First-principles data

Ag at the Σ9 (221)[1-10] symmetric tilt grain boundary in fcc Rh (one solute atom per 0.87 nm²) was studied in r2SCAN meta-GGA (remark: this method missed its lab check), where its segregation energy at the most stable site, relative to a substitutional site in bulk Rh (negative = favorable segregation) equals -0.35 eV.